Computed values

Crystal	Case	Functional	Remark	a_iso(⁶⁷Zn) [MHz]	Principal ⁶⁷Zn hyperfine coupling constant of smallest magnitude [MHz]	Intermediate-magnitude ⁶⁷Zn A-tensor principal component [MHz]	⁶⁷Zn HFC tensor principal value of greatest magnitude [MHz]
InGaZnO4 (amorphous)	Zn atom (neighbours O at 1.89, 1.95 and 1.99 Å; nearest metal Zn at 2.89 Å; 2.05 Å from the defect) at an O vacancy holding one H (charge 0; as H on metal; the missing O was bonded to 1 In, 1 Ga and 1 Zn; nearest metals In at 1.9 Å, Zn at 2.0 Å, Ga at 2.3 Å, In at 2.8 Å and In at 3.5 Å)	LAK on r2SCAN geometries	not checked against measurements; a learned potential made the glass; it may ionize in a larger cell; the isotropic part lacks core polarization; this form is never the stable one in HSE06	146	137	142	158